- hexagonal La2O3 (space group P-3m1), copper at the lanthanum position (Cu_La), charge -1, spin 1/2, about Cs symmetry, nucleus: Cu with 4 O at 1.93 to 2.12 Å and 2 La at 3.20 Å, part of the defect and with the most spin: PBEsol on HSE06 geometries (remark: transition-metal guests' couplings missed their lab check; much of the isotropic part may be the PAW potential's error; the orbital term is left out, and may be large) isotropic ⁶³Cu hyperfine coupling a -176 MHz
- wurtzite ZnO (space group P63mc), Cu on Zn's site next to Si on Zn's site, charge +2, spin 1/2, about C1 symmetry, nucleus: Cu with 3 O at 1.88 to 1.89 Å, part of the defect and with the most spin: HSE06 (remark: transition-metal guests' couplings missed their lab check; much of the isotropic part may be the PAW potential's error; the orbital term is left out, and may be large) isotropic ⁶³Cu hyperfine coupling a -261 MHz